Calculated properties

polar orthorhombic (Pca21) ZrO2 with Ce on 6.25% of the cation sites, (001) film at -3% biaxial strain, one quasi-random Zr30Ce2O64 cell, uniform polarization reversal with the polar and spacer layers swapping roles
functional: LDA
remark: not checked against measurements
switching barrier: 23.3 meV per formula unit
energy of the reversed state relative to the start, with the dopants left in place: 0.0 meV per formula unit
spontaneous polarization (half the charge switched along c): 60.5 μC/cm²

Mg-doped polar orthorhombic ZrO₂ (Pca2₁) with Mg on 3.12% of cation sites and charge-compensating vacancies on 1.56% of O sites, film orientation (111), biaxial strain +2%, one Zr₃₁MgO₆₃ SQS, switching path: uniform, via tetragonal
functional: PBEsol
remark: not checked against measurements
switching barrier: 20.0 meV per formula unit
energy of the reversed state relative to the start, with the dopants left in place: 4.5 meV per formula unit
spontaneous polarization (half the charge switched along c): 44.1 μC/cm²

Sc-doped polar orthorhombic Hf₀.₅Zr₀.₅O₂ (Pca2₁) with Sc on 12.5% of cation sites and charge-compensating vacancies on 3.12% of O sites, σ = 0, Hf₁₄Zr₁₄Sc₄O₆₂ SQS (one configuration), homogeneous P reversal through Pbcm, O anions traversing the metal planes
functional: r²SCAN
remark: not checked against measurements
switching barrier: 185.8 meV per formula unit
energy of the reversed state relative to the start, with the dopants left in place: 14.5 meV per formula unit
spontaneous polarization (half the charge switched along c): 73.5 μC/cm²

polar orthorhombic (Pca21) HfO2 with Sr on 3.12% of the cation sites and compensating vacancies on 1.56% of the O sites, stress-free, one quasi-random Hf31SrO63 cell, uniform polarization reversal through the tetragonal structure
functional: LDA
remark: not checked against measurements
switching barrier: 67.1 meV per formula unit
energy of the reversed state relative to the start, with the dopants left in place: 27.6 meV per formula unit
spontaneous polarization (half the charge switched along c): 51.8 μC/cm²

Gd-doped polar orthorhombic ZrO₂ (Pca2₁) with Gd on 6.25% of cation sites and charge-compensating vacancies on 1.56% of O sites, (111) thin film, in-plane biaxial strain +1%, one Zr₃₀Gd₂O₆₃ quasirandom supercell, homogeneous ferroelectric switching along the polar/spacer layer-exchange path
functional: PBEsol
remark: not checked against measurements
switching barrier: 15.9 meV per formula unit
energy of the reversed state relative to the start, with the dopants left in place: 1.6 meV per formula unit
spontaneous polarization (half the charge switched along c): 45.6 μC/cm²

polar Pca2₁ orthorhombic ZrO₂, +1% biaxially strained (001) film, homogeneous polarization reversal, O ions traversing the metal planes, Pbcm path
functional: r²SCAN
remark: not checked against measurements
switching barrier: 150.5 meV per formula unit
spontaneous polarization (half the charge switched along c): 69.6 μC/cm²

Be-doped polar orthorhombic Hf₀.₅Zr₀.₅O₂ (Pca2₁) with Be on 3.12% of cation sites and charge-compensating vacancies on 1.56% of O sites, 0 GPa, one Zr₁₆Hf₁₅BeO₆₃ quasirandom supercell, lowest of the unconstrained ferroelectric switching paths found, 32 formula units
functional: r²SCAN+rVV10
remark: not checked against measurements
switching barrier: 29.6 meV per formula unit

polar orthorhombic (Pca21) HfO₂ with Te on 3.12% of the cation sites, zero stress, single Hf₃₁TeO₆₄ SQS cell, homogeneous polarization switching with polar and spacer layers interchanged
functional: r²SCAN+rVV10
remark: not checked against measurements
switching barrier: 89.5 meV per formula unit
energy of the reversed state relative to the start, with the dopants left in place: 0.0 meV per formula unit
spontaneous polarization (half the charge switched along c): 51.8 μC/cm²

wurtzite Al₀.₆₇Sc₀.₃₃N with 6.25% Ca on the cation sublattice compensated by V_N on 2.08% of N sites, 0 GPa, one Al₂₉Sc₁₆Ca₃N₄₇ quasirandom supercell, lowest of the unconstrained ferroelectric switching paths found, 48 formula units
functional: HSE06 on r²SCAN+rVV10 geometries
remark: not checked against measurements
switching barrier: 61.3 meV per formula unit

Ga- and F-doped o-ZrO₂ (Pca2₁), Ga on 3.12% of cation sites and F on 1.56% of anion sites, 0 GPa, one Zr₃₁GaO₆₃F quasirandom supercell, lowest of the unconstrained ferroelectric switching paths found, 32 formula units
functional: PBEsol
remark: not checked against measurements
switching barrier: 33.5 meV per formula unit

Gd-doped polar orthorhombic HfO₂ (Pca2₁) with Gd on 6.25% of cation sites and charge-compensating vacancies on 1.56% of O sites, stress-free, one Hf₃₀Gd₂O₆₃ SQS, homogeneous ferroelectric reversal along the tetragonal-mediated path
functional: HSE06 on r²SCAN+rVV10 geometries
remark: not checked against measurements; the tetragonal structure is distorted
switching barrier: 63.9 meV per formula unit

polar orthorhombic (Pca21) ZrO₂ with Sn on 18.8% of the cation sites, σ = 0, Zr₂₆Sn₆O₆₄ SQS (one configuration), homogeneous P reversal through Pbcm, O anions traversing the metal planes
functional: r²SCAN
remark: not checked against measurements
switching barrier: 149.7 meV per formula unit
energy of the reversed state relative to the start, with the dopants left in place: 1.6 meV per formula unit
spontaneous polarization (half the charge switched along c): 79.9 μC/cm²

wz-Al₀.₆₇Sc₀.₃₃N with Si and compensating vacancies on 12.5% and 4.17% of the cation lattice sites, respectively, σ = 0, Al₂₄Sc₁₆Si₆N₄₈ SQS (one configuration), homogeneous P reversal, wurtzite → h-BN-like → inverted wurtzite
functional: r²SCAN
remark: not checked against measurements
switching barrier: 137.1 meV per formula unit
energy of the reversed state relative to the start, with the dopants left in place: -2.1 meV per formula unit
spontaneous polarization (half the charge switched along c): 110.6 μC/cm²

wz-AlN with a cation-site Sc concentration of 4.17%, 0 GPa, one Al₄₆Sc₂N₄₈ quasirandom supercell, lowest of the unconstrained ferroelectric switching paths found, 48 formula units
functional: PBEsol
remark: not checked against measurements
switching barrier: 85.5 meV per formula unit

Sc-doped polar orthorhombic ZrO₂ (Pca2₁) with Sc on 6.25% of cation sites and charge-compensating vacancies on 1.56% of O sites, (111) thin film, in-plane biaxial strain +2%, one Zr₃₀Sc₂O₆₃ quasirandom supercell, homogeneous ferroelectric switching along the polar/spacer layer-exchange path
functional: r²SCAN
remark: not checked against measurements
switching barrier: 16.9 meV per formula unit
energy of the reversed state relative to the start, with the dopants left in place: 4.5 meV per formula unit
spontaneous polarization (half the charge switched along c): 40.1 μC/cm²

polar orthorhombic Hf₀.₅Zr₀.₅O₂ whose cation sites are 3.12% La and 3.12% Al, with 1.56% of the O sites vacant to compensate, 0 GPa, one Hf₁₅Zr₁₅LaAlO₆₃ quasirandom supercell, lowest of the unconstrained ferroelectric switching paths found, 32 formula units
functional: r²SCAN+rVV10
remark: not checked against measurements
switching barrier: 33.7 meV per formula unit

polar orthorhombic (Pca21) Hf0.5Zr0.5O2 with Sc on 12.5% of the cation sites and Ta on 12.5% of the cation sites, stress-free, one quasi-random Hf12Zr12Sc4Ta4O64 cell, uniform polarization reversal with oxygen crossing the cation planes, through Pbcm
functional: r²SCAN
remark: not checked against measurements
switching barrier: 152.5 meV per formula unit
energy of the reversed state relative to the start, with the dopants left in place: 0.8 meV per formula unit
spontaneous polarization (half the charge switched along c): 69.3 μC/cm²

wurtzite GaN with Si on 18.8% of the cation sites and compensating vacancies on 6.25% of the cation sites, stress-free, one quasi-random Ga36Si9N48 cell, uniform polarization reversal through the layered hexagonal structure
functional: PBEsol
remark: not checked against measurements
switching barrier: 400.4 meV per formula unit
energy of the reversed state relative to the start, with the dopants left in place: 9.1 meV per formula unit
spontaneous polarization (half the charge switched along c): 138.6 μC/cm²

wz-Ga₀.₇₅Sc₀.₂₅N with a cation-site Al concentration of 16.7%, σ = 0, Ga₂₈Sc₁₂Al₈N₄₈ SQS (one configuration), homogeneous P reversal, wurtzite → h-BN-like → inverted wurtzite
functional: r²SCAN
remark: not checked against measurements
switching barrier: 248.1 meV per formula unit
energy of the reversed state relative to the start, with the dopants left in place: 1.1 meV per formula unit

polar o-ZrO₂ with 12.5% of the cations replaced by Y, placed by filling adjacent cation planes normal to its b axis in turn, and 3.12% of the O sites vacant for compensation, mechanically free, Zr₂₈Y₄O₆₂ cell, lowest of the unconstrained pathways found for reversing the polarization of 32 formula units
functional: r²SCAN+rVV10
remark: not checked against measurements; the polar phase is strongly distorted
switching barrier: 5.1 meV per formula unit

wurtzite Al0.67Sc0.33N with Mg on 2.08% of the cation sites and O on 2.08% of the anion sites, stress-free, one quasi-random Al31Sc16MgN47O cell, uniform polarization reversal through the layered hexagonal structure
functional: HSE06 on r²SCAN+rVV10 geometries
remark: not checked against measurements
switching barrier: 76.9 meV per formula unit

polar Pca2₁ orthorhombic HfO₂, (001) film, -1% biaxial strain, homogeneous switching via the tetragonal phase
functional: RPA@r²SCAN on r²SCAN+rVV10 geometries
remark: not checked against measurements
switching barrier: 86.8 meV per formula unit

wurtzite GaN with 25% Mg and 25% Si on the cation sublattice, 0 GPa, one Ga₂₄Mg₁₂Si₁₂N₄₈ quasirandom supercell, lowest of the unconstrained ferroelectric switching paths found, 48 formula units
functional: LDA
remark: not checked against measurements
switching barrier: 108.8 meV per formula unit

polar orthorhombic (Pca21) HfO2 with Ce on 12.5% of the cation sites, with the dopants filling adjacent cation planes in turn, normal to the polar phase's b axis, stress-free, Hf28Ce4O64 cell, uniform polarization reversal with oxygen crossing the cation planes, through Pbcm
functional: r²SCAN
remark: not checked against measurements
switching barrier: 175.5 meV per formula unit
energy of the reversed state relative to the start, with the dopants left in place: -0.2 meV per formula unit
spontaneous polarization (half the charge switched along c): 73.1 μC/cm²